MgIn2TiO6 [P4/mmm] by PBEsol -> E_form -1.70 eV atom⁻¹
hexagonal AgIn [P6̄m2] by PBEsol -> E_form 0.01 eV atom⁻¹
tetragonal Fe₃CoPdNi [P4mm] by LDA -> E_form 0.12 eV atom⁻¹
orthorhombic K₂EuSb₅ [Cmc2₁] by PBE+U -> volume per atom 36.4 A^3/atom
SiO2 [C2/c], +1.6% uniaxial strain along [001] by HSE06@PBE -> computed band-gap energy 7.40 eV [expt.: unstrained SiO2 (phase not stated): band gap 9.0 eV (300 K)]
rhombohedral Hg₅Se₂Te₃ [R3m] by Stillinger-Weber (force field) -> bulk modulus B0 46 GPa
hexagonal MgZrInC [P6̄m2] by PBEsol -> volume per atom 18.0 A^3/atom
orthorhombic WMo₃S₈ [Imm2], under biaxial strain of +1% in the (010) plane by vdW-DF-C09 (remark: doubtful) -> average electron effective mass 0.62 m0
ω-Zr [P6/mmm] by rev-vdW-DF2 -> density of states within about 0.2 eV of the Fermi energy 1.023 states/eV per atom, mean Fermi velocity ⟨vF⟩ 3.281 10⁵ m/s
rhombohedral AgInAsI [R3m] by SevenNet-l3i5 (machine-learned potential) -> E_form -0.26 eV atom⁻¹
TiSe₂, nanosheet by PBEsol -> E_form -1.11 eV atom⁻¹
tetragonal Ru₂GeSi [P4/mmm] by PBE -> volume per atom 13.3 A^3/atom
tetragonal SrAgSF [P4/nmm], uniaxial strain ∥ [001]: -3.6%, transverse dimensions constant by PBEsol -> energy relative to the unstrained structure 7.068 meV/atom, longitudinal stress in uniaxial tension (+) or compression (−) -3.257 GPa
CrB-type CaSi [Cmcm], -3% uniaxial strain along [010] by PBE -> density of states within about 0.2 eV of the Fermi energy 0.407 states/eV per atom, mean Fermi velocity ⟨vF⟩ 3.464 10⁵ m/s, energy relative to the unstrained structure 5.899 meV/atom, longitudinal stress in uniaxial tension (+) or compression (−) -2.730 GPa
monoclinic LiBaB₃S₆ [Cc], under biaxial strain of +1% in the (001) plane by HSE06@PBE -> computed min. direct gap 4.024 eV
WMo3S3Se5 [P3m1], +1.6% biaxial strain in the (0001) plane by PBE+D3(BJ) -> strain component in the direction normal to (0001) -0.587 %